Calculated properties

Li$_2$O$_2$ in R3m
functional: DFT (r2SCAN)
magnetic moment per atom: 0.00 μ_B/atom

Cs$_4$Ba$_3$Bi(CO$_3$)$_4$SeF$_3$ in Pmm2
functional: rev-vdW-DF2
E$_{form}$: -2.21 eV atom⁻¹

PaS in Fm-3m
functional: DFT (r2SCAN)
magnetic moment per atom: 0.40 μ_B/atom

HgGaAlGeAs$_4$ in P222
functional: DFT (r2SCAN)
shear modulus: 36 GPa
modulus of elasticity: 90 GPa

ordered Mg$_{0.5}$Zn$_{0.5}$O in P3m1, temperature: 300, grain: 20
functional: DFT (r2SCAN)
max. principal κ$_L$ (300 K, BTE, r2SCAN): 51.04 W/m·K
r2SCAN-BTE orientationally averaged lattice thermal conductivity at 300 K in the isotopically pure limit: 49.99 W/m·K
fractional four-phonon contribution to the inverse lifetime of heat-carrying phonons at 300 K from Boltzmann transport theory at the r2SCAN level: 6.8 %
Λ$_{50}$ at 300 K (phonon BTE, r2SCAN): 78.5 nm
κ$_{lat}$ along the a axis at 300 K from the phonon Boltzmann equation in r2SCAN: 51.04 W/m·K
lattice thermal conductivity along the b axis at 300 K (BTE, r2SCAN): 51.04 W/m·K

K$_2$MoO$_4$ in C2/m, (11-1) face
functional: r²SCAN+rVV10
surface energy per unit area: 0.37 J/m^2

Y$_2$Sb$_2$B$_3$N$_3$Te$_6$ in P3
functional: rev-vdW-DF2
E$_{form}$: -0.96 eV atom⁻¹

Sn4GePI in I-4, (110) surface
functional: DFT (r2SCAN)
E$_{vac}$ − E$_{VBM}$: 4.80 eV

Sn2TeSe in P21, (121) surface
functional: r²SCAN+rVV10
surface energy per unit area: 0.34 J/m^2

Ba$_{11}$AlSb$_3$As$_6$ in Iba2
functional: DFT (r2SCAN)
K$_0$: 26 GPa

CsKSn$_2$Sb$_2$ in P3m1, temperature: 300, bands: hse06, carriers: electrons, doping: 19
functional: AMSET without the carriers' screening of phonons (r²SCAN's bands fitted to HSE06's, with spin-orbit coupling)
AMSET thermopower at n = 10¹⁹ cm⁻³ and T = 300 K: -111 uV/K
maximum n-type power factor at 300 K (AMSET): 17.1 μW/(cm K²)
n-type PF_max at 300 K (AMSET, best axis): 21.9 μW/(cm K²)
n-type power factor anisotropy at 300 K (AMSET, best-axis peak over worst-axis value at the same doping): 2.5
peak dimensionless figure of merit for electron carriers at 300 K with an assumed phonon thermal conductivity κ$_{ph}$: 0.22

Ba$_2$AgF$_8$ in Immm, (112) face
functional: DFT (r2SCAN)
surface energy per unit area: 0.30 J/m^2

Sn$_2$As$_5$ in C2/m
functional: DFT (r2SCAN)
E$_{form}$: -0.02 eV atom⁻¹

Hf$_2$BeAs$_2$ in P6$_3$/mmc
functional: DFT (r2SCAN)
volume per atom: 16.7 Å^3/atom

Cu$_2$CdO$_4$ in P2/c
functional: Meep, on r²SCAN+U with the gap of HSE06
ER of the wire-grid polarizer (WGP) at 365 nm: 16.3 dB
wire grid polarizer transmission (365 nm): 73 %

Sc2GeSe4 in R-3m
functional: Meep, on r²SCAN+rVV10 with the gap of HSE06
ER of the wire-grid polarizer (WGP) at 365 nm: 59.2 dB
wire grid polarizer transmission (365 nm): 57 %

InSb10Te in P3m1
functional: r²SCAN+rVV10
shear modulus: 22 GPa
modulus of elasticity: 55 GPa

ScZr$_4$Ru$_3$ in P4/mmm
functional: DFT-PBEsol
magnetic moment per atom: 0.00 μ_B/atom

TiCo$_4$Be$_3$ in P4/mmm
functional: DFT-PBEsol
E$_{form}$: -0.39 eV atom⁻¹

Pb$_2$ThZrO$_6$ in P4bm, (001) face
functional: DFT (r2SCAN)
surface energy per unit area: 0.06 J/m^2

Be$_2$SiO$_4$ in I-42d, (110) face
functional: DFT (r2SCAN)
surface energy per unit area: 1.14 J/m^2

ilmenite-type MgGeO$_3$, temperature: 300, grain: 20
functional: Boltzmann equation in r²SCAN
κ$_l$,avg (300 K, phonon BTE, r2SCAN): 16.96 W/m·K
r2SCAN BTE phonon thermal conductivity κ$_{ph}$ in the direction of poorest heat conduction at 300 K: 14.66 W/m·K
lattice thermal conductivity anisotropy ratio κ$_{max}$/κ$_{min}$ at 300 K (BTE, r2SCAN): 1.23
average frequency-normalised phonon linewidth at 300 K (Boltzmann transport, r2SCAN): 1.16 %
fractional contribution of intermode tunnelling to κ$_{ph}$ at T = 300 K from the phonon Boltzmann equation in r2SCAN: 2.15 %
average lattice thermal conductivity at 300 K for a grain size of 20 nm (r2SCAN): 5.7 W/m·K

β-PtO$_2$ in Pnnm
functional: r²SCAN+U
E$_{form}$: -0.72 eV atom⁻¹
observed: PtO2 (phase not stated): formation enthalpy = -133.98 kJ/mol (298 K)

AlHfBO$_5$ in C2/c
functional: hybrid DFT (HSE06)
calculated minimum vertical gap between the valence and conduction bands: 5.78 eV
calculated band-gap energy (incl. SOC): 5.77 eV